compound	symmetry	theory	result
NH4Li(H2PO4)2	P21/c	r2SCAN+rVV10	V_zz(Li) 0.096 ×10²¹ V/m²; (V_xx − V_yy)/V_zz at the Li site 0.11; size of the Li NMR quadrupolar coupling C_Q 0.093 MHz; maximum lithium nuclear quadrupole resonance (NQR) frequency 0.046 MHz; V_zz(N) -0.62 ×10²¹ V/m²; (V_xx − V_yy)/V_zz at the N site 0.06
ordered CaSe0.5S0.5	R-3m	r²SCAN	V_zz(S) -0.65 ×10²¹ V/m²; (V_xx − V_yy)/V_zz at the S site 0.00; size of the S NMR quadrupolar coupling C_Q 1.10 MHz; maximum sulfur nuclear quadrupole resonance (NQR) frequency 0.548 MHz
selenium(II) bromide	Fd-3m	r2SCAN+rVV10	V_zz(Se) 0.00 ×10²¹ V/m²; V_zz(Br) 87.0 ×10²¹ V/m²; (V_xx − V_yy)/V_zz at the Br site 0.00; size of the Br NMR quadrupolar coupling C_Q 650 MHz; maximum bromine nuclear quadrupole resonance (NQR) frequency 325 MHz
Zr3Se2	I4/mmm	r2SCAN+rVV10	V_zz(Se) 3.48 ×10²¹ V/m²; (V_xx − V_yy)/V_zz at the Se site 0.00